According to r²SCAN, Ta2SiGe (space group Cmmm) has a density of 11.91 g/cm³, a mean distance to the nearest neighbour of 2.584 Å, a lattice constant a of 3.581 Å, a lattice constant b of 4.744 Å, a lattice constant c of 7.592 Å and a mean distance from the Ta site to its 12 nearest neighbours of 2.873 Å. According to evGW0@PBEsol, Li2ClI (space group I-42d) (+3% isotropic strain within the (001) plane) has a theoretical smallest direct gap of 6.752 eV. According to evGW0@r²SCAN, KTaP2 (space group I-42d) has a theoretical band gap of 1.50 eV. According to GGA-PBEsol, Pb2AlTaO6 (space group Pmm2) has a mean electronic relative permittivity of 6.700 and a long-wavelength refractive index (mean over directions) of 2.588. According to GGA-PBEsol, Hf2Mn3Fe (space group R-3m) (under uniaxial strain of +2% in the [0001] direction) (remark: without LO-TO splitting) has a highest zone-center phonon frequency of 332 cm⁻¹. At the GGA-PBEsol level, Nb4W5 (space group P-3m1) shows an elastic constant C44 of 112.0 GPa, a Poisson's ratio (Hill average) of 0.327, a longitudinal speed of sound in a polycrystal of 5.174 km/s, a transverse speed of sound in a polycrystal of 2.623 km/s and an elastic Debye temperature of 344.6 K. At the OFR2 level, Ti4CSb2P (space group P-3m1) shows a formation energy of -0.81 eV per atom. At the LDA level, Ca2MgNSb (space group P4/mmm) shows a lowest optical phonon at the zone centre (negative if imaginary) of 85.12 cm⁻¹. According to optB88-vdW, Mo2Ag2Cu (space group I4mm) (under 8 GPa) has a theoretical band gap of 0.00 eV. At the MACE-MPA-0 (machine-learned potential) level, aluminum arsenate (space group Fd-3m) shows a bulk modulus of 183 GPa. In experiments on AlAsO4 (trigonal, P3121), the bulk modulus is 36 GPa. At the HSE level, β-Ga2Se3 (space group Cc) shows a theoretical band gap of 2.10 eV. Measurements on Ga2Se3 (Cc) find a band gap of 1.98 eV (β, 300 K, electrical). At the GGA-PBEsol level, AlB2-type hafnium diboride shows a resistivity times mean free path, ρλ (along c) of 23.23 10⁻¹⁶ Ω m².